Simulation summary

interstitial C at the coincidence interface of C54 TiSi2(001) with Si-terminated 3C-SiC(111), interfacial area of 0.59 nm² per solute, 3:7 surface-cell matching, rotated 10.7°, strains of 1.6% and 1% applied to SiC, a the shortest and c the longest lattice axis by DFT (r2SCAN) (remark: not checked against measurements; an idealized interface, with no sites tried inside the SiC; includes a transfer of charge that parted faces wouldn't have) -> interstitial-solute segregation energy to the SiC fracture surface from bulk TiSi2 (negative for favorable segregation) -1.00 eV
P21/c monoclinic phase of ZrO2 with Ba dopants at 3.12% of cation sites and charge-neutralizing O vacancies at 1.56% of sites, in-plane cell vectors of the polar phase's (111) plane scaled by +3% biaxial strain, own orientation of lowest energy, one special quasi-random Zr31BaO63 cell by r2SCAN+rVV10 (remark: not checked against measurements) -> one third of the trace of the static dielectric tensor at fixed strain 21.6, static relative permittivity perpendicular to the film plane, strain held fixed, long axis inclined about 55° and twofold axis about 55° to the normal, the normal within the obtuse monoclinic angle 22.2, orientationally averaged ε∞ 4.98, minimum principal value of the static relative permittivity tensor at fixed strain 17.9, ε2^S (static, ε1^S ≤ ε2^S ≤ ε3^S, principal values) 22.6, largest principal low-frequency dielectric constant, clamped (fixed strain) 24.2
[MoCl2(OH)4]²⁻(aq), spin-1 octahedral complex by ωB97M-V/SMD//B3LYP-D4 with no outer waters -> IAO charge on Mo 1.54 e, mean partial charge per chlorine ligand in the intrinsic atomic orbital basis -0.63 e, average net charge per OH⁻ ligand from IAO population analysis -0.57 e, q_IAO(most positive H) 0.371 e, spin population ρs(Mo) 1.90
the reactant complex of the gas-phase silylation Cu(iPr-amd) + Si2H6 → Cu(SiH3) + SiH3N(C(CH3)(NCH(CH3)2))(CH(CH3)2), singlet; iPr-amd: N,N'-diisopropylacetamidinate by ωB97M-V//ωB97X-D3(BJ) (remark: not checked against measurements) -> ΔH(298 K) relative to separated reactants -98.5 kJ mol⁻¹
monoclinic (P21/c) Hf0.5Zr0.5O2 with Si on 6.25% of the cation sites, clamped to the polar phase's (111) plane at +1% biaxial strain, in its own lowest orientation, one quasi-random Hf15Zr15Si2O64 cell by DFT (r2SCAN) (remark: not checked against measurements; the monoclinic phase is strongly distorted) -> one third of the trace of the static dielectric tensor at fixed strain 26.4, static out-of-plane κ at fixed strain, long axis ≈55° and twofold axis ≈55° from the film normal, normal within its acute angle 22.8, orientationally averaged ε∞ 4.61, minimum principal value of the static relative permittivity tensor at fixed strain 18.3, ε2^S (static, ε1^S ≤ ε2^S ≤ ε3^S, principal values) 25.9, largest principal low-frequency dielectric constant, clamped (fixed strain) 35.1
ZnInGaO4 (IGZO) in R3m, silver replacing zinc by hybrid DFT (HSE06) -> shortest Ag–O bond length, q = +2 1.98 Å, Ag displacement from the ideal lattice site, charge state +2 0.18 Å, shortest Ag–O bond length, q = +1 1.98 Å, Ag displacement from the ideal lattice site, charge state +1 0.18 Å, shortest Ag–O bond length, q = 0 2.08 Å, Ag displacement from the ideal lattice site, charge state 0 0.09 Å
gas-phase dissociation Me2C=CH2 → CH3CCH2 + CH3, parent molecule: isobutene by CCSD(T)//ωB97X-D3(BJ) (remark: not checked against measurements) -> bond dissociation energy D_0 4.20 eV
reaction Nb(CH3NCH2)* → Nb* + CH3NCH2* on Si-terminated NbSi2(10-12) by rev-vdW-DF2 (remark: the surface itself rearranges) -> dTS(Nb-N), breaking bond 2.58 Å, magnitude of the imaginary frequency at the transition state in the rigid-slab approximation 189 1/cm, total net Bader charge of the adsorbed species in the TS geometry -0.48 e, ZPE(TS) − ZPE(reactant state) -0.03 eV
NiAl in Pm-3m, B on Al's site by RPBE + defect scattering theory (remark: not checked against measurements; may not be converged with the cell's size) -> Δρ0/c in the dilute limit 3.19 μΩ cm per at.%
antipolar orthorhombic (Pbca) Hf0.5Zr0.5O2 with Sc on 12.5% of the cation sites and compensating vacancies on 3.12% of the O sites, stress-free, one quasi-random Hf14Zr14Sc4O62 cell by DFT (LDA) (remark: not checked against measurements) -> shortest pseudocubic lattice parameter 4.979 Å, intermediate edge length of the pseudocubic cell 5.042 Å, longest pseudocubic lattice parameter 5.149 Å
3C-carborundum in F-43m, complex formed by a silicon-site vacancy and hydrogen in an interstitial position, 3C polytype, charge 0, spin 3/2, about C3v symmetry, nucleus: Si with 4 C at 1.85 to 1.89 Å, 1.85 Å from the atom with the most spin, mean of 6 alike by DD-PBE0 on HSE06 geometries (remark: a state with opposed spins is lower; not HSE06's ground state) -> ∫(ρ↑ − ρ↓) dV over the atom's Voronoi cell 0.011 electrons
acetone adsorbed on amorphous HfO2 with 6.7 OH per nm², molecular adsorption, coverage 0.84 nm⁻² by r2SCAN+rVV10 (remark: one small patch, and a learned potential made the glass; a bond of the surface opens) -> adsorbate charge state from Bader charge analysis (net charge, electron gain negative) -0.13 e, adsorption-induced vacuum level shift 0.15 eV